Within r2SCAN, non-polar orthorhombic (Pbcn) HfO2 with uncompensated vacancies on 1.56% of the O sites (relaxed lattice, Hf$_{32}$O$_{63}$ simulation cell) (remark: not checked against measurements) is found to have a shortest edge of the pseudocubic cell of 4.911 Å, a middle edge of the pseudocubic cell of 5.215 Å and a longest edge of the pseudocubic cell of 5.725 Å. Within PBEsol, P42/nmc tetragonal HfO$_2$, Co on 6.25% of cation sites, compensating O vacancies on 3.12% of O sites (fully relaxed, single Hf$_{30}$Co$_2$O$_{62}$ SQS) (remark: not checked against measurements; the tetragonal cell is distorted, and is tetragonal only on average) is found to have a shortest edge of the pseudocubic cell of 5.054 Å, a middle edge of the pseudocubic cell of 5.059 Å and a longest edge of the pseudocubic cell of 5.134 Å. Within r2SCAN, m-phase Hf$_{0.5}$Zr$_{0.5}$O$_2$ (P21/c) with a cerium content of 12.5% of all cations (lattice-matched to the polar phase's (111) plane under +2% biaxial strain, own minimum-energy orientation, cation disorder from a single Hf$_{14}$Zr$_{14}$Ce$_4$O$_{64}$ SQS) (remark: not checked against measurements) is found to have a shortest edge of the pseudocubic cell of 5.033 Å, a middle edge of the pseudocubic cell of 5.179 Å and a longest edge of the pseudocubic cell of 5.373 Å. In,Ta:ZrO$_2$, orthorhombic Pbcn, 12.5% In + 12.5% Ta on cation sites (fully relaxed, single Zr$_{24}$In$_4$Ta$_4$O$_{64}$ SQS) was studied in r2SCAN (remark: not checked against measurements), where its shortest edge of the pseudocubic cell equals 4.951 Å, its middle edge of the pseudocubic cell equals 5.228 Å and its longest edge of the pseudocubic cell equals 5.739 Å. the P21/c monoclinic phase of ZrO$_2$ with Ba dopants at 6.25% of cation sites and charge-neutralizing O vacancies at 3.12% of sites (lattice-matched to the polar phase's (001) plane under +2% biaxial strain, own minimum-energy orientation, cation disorder from a single Zr$_{30}$Ba$_2$O$_{62}$ SQS) was studied in LDA (remark: not checked against measurements), where its shortest edge of the pseudocubic cell equals 5.112 Å, its middle edge of the pseudocubic cell equals 5.123 Å and its longest edge of the pseudocubic cell equals 5.359 Å. polar orthorhombic (Pca21) Hf0.5Zr0.5O2 with Ti on 6.25% of the cation sites (clamped to the polar phase's (111) plane at 0% biaxial strain, in its own lowest orientation, one quasi-random Hf15Zr15Ti2O64 cell) was studied in LDA (remark: not checked against measurements), where its shortest edge of the pseudocubic cell equals 4.975 Å, its middle edge of the pseudocubic cell equals 4.996 Å and its longest edge of the pseudocubic cell equals 5.186 Å. monoclinic (P21/c) HfO2 (stress-free) was studied in r2SCAN+rVV10, where its shortest edge of the pseudocubic cell equals 5.090 Å, its middle edge of the pseudocubic cell equals 5.184 Å and its longest edge of the pseudocubic cell equals 5.261 Å. Within PBEsol, tetragonal (P42/nmc) Hf0.5Zr0.5O2 with Y on 6.25% of the cation sites and Ta on 6.25% of the cation sites (stress-free, one quasi-random Hf14Zr14Y2Ta2O64 cell) (remark: not checked against measurements) is found to have a shortest edge of the pseudocubic cell of 5.067 Å, a middle edge of the pseudocubic cell of 5.077 Å and a longest edge of the pseudocubic cell of 5.179 Å.